According to scalar-relativistic r2SCAN, an isolated neutral K–Ta atom pair (lowest-lying electronic state obtained) has a ΔE from the lowest to the next-lowest electronic configuration found at R = 2.6 Å of 0.26 eV and a ΔE from the lowest to the next-lowest electronic configuration found at R = 2.8 Å of 0.27 eV.

According to scalar-relativistic r2SCAN, an isolated neutral Y–In atom pair (lowest-lying electronic state obtained) has a ΔE from the lowest to the next-lowest electronic configuration found at R = 0.3 Å of 0.21 eV, a ΔE from the lowest to the next-lowest electronic configuration found at R = 0.35 Å of 0.27 eV, a ΔE from the lowest to the next-lowest electronic configuration found at R = 0.4 Å of 0.46 eV, a ΔE from the lowest to the next-lowest electronic configuration found at R = 0.45 Å of 0.56 eV, a ΔE from the lowest to the next-lowest electronic configuration found at R = 0.5 Å of 0.03 eV and a ΔE from the lowest to the next-lowest electronic configuration found at R = 0.7 Å of 0.42 eV.

At the scalar-relativistic r2SCAN level, an isolated neutral Rh–Xe atom pair (lowest-lying electronic state obtained) shows a ΔE from the lowest to the next-lowest electronic configuration found at R = 2.6 Å of 0.22 eV.

According to scalar-relativistic r2SCAN, an isolated neutral Fe–Cd atom pair (lowest-lying electronic state obtained) has a ΔE from the lowest to the next-lowest electronic configuration found at R = 0.9 Å of 0.20 eV, a ΔE from the lowest to the next-lowest electronic configuration found at R = 1 Å of 0.08 eV, a ΔE from the lowest to the next-lowest electronic configuration found at R = 1.1 Å of 0.05 eV, a ΔE from the lowest to the next-lowest electronic configuration found at R = 1.2 Å of 0.09 eV, a ΔE from the lowest to the next-lowest electronic configuration found at R = 1.3 Å of 0.24 eV and a ΔE from the lowest to the next-lowest electronic configuration found at R = 1.4 Å of 0.16 eV.